- one Pt atom on free-standing monolayer 1H-WSe2 with O in place of one Se of the upper face: RPBE on r2SCAN+rVV10 geometries (remark: the same calculation in r2SCAN+rVV10 missed its lab check) binding energy (at its deepest site, against the free atom, positive if bound) 1.77 eV, energy relative to the free atom (at the transition state for passing through) 1.27 eV, energy relative to an adatom on the pristine sheet (at its deepest site) -0.03 eV, energy relative to an adatom on the pristine sheet (at the transition state for passing through) 3.01 eV
- CuAl2 in #140, substitutional-interstitial Ti-C pair (Ti on the Al site), θ phase structure, 96-site supercell, 4.03 Å apart, sharing no host neighbours, C beside 4 Al: PBEsol on rescaled r2SCAN geometries (remark: not checked against measurements; the interaction reaches far, so further shells and periodic images may matter) binding energy (positive if they attract) -0.231 eV
- one Cs adatom on unsupported graphene with a four-atom hole (a C and its three first neighbours) whose 6 dangling bonds are each passivated by one H: RPBE on r2SCAN+rVV10 geometries (remark: the same calculation in r2SCAN+rVV10 missed its lab check) binding energy (at its deepest site, against the free atom, positive if bound) 1.65 eV, energy relative to the free atom (at the transition state for passing through) 1.42 eV, energy relative to an adatom on the pristine sheet (at its deepest site) -0.56 eV, energy relative to an adatom on the pristine sheet (at the transition state for passing through) 2.51 eV
- single Hf atom on free-standing graphene with a three-atom vacancy: HSE06+rVV10 on r2SCAN+rVV10 geometries (remark: the same calculation in r2SCAN+rVV10 missed its lab check) binding energy (at its deepest site, against the free atom, positive if bound) 9.77 eV, energy relative to the free atom (at the transition state for passing through) -9.78 eV, energy relative to an adatom on the pristine sheet (at its deepest site) -8.15 eV, energy relative to an adatom on the pristine sheet (at the transition state for passing through) -8.15 eV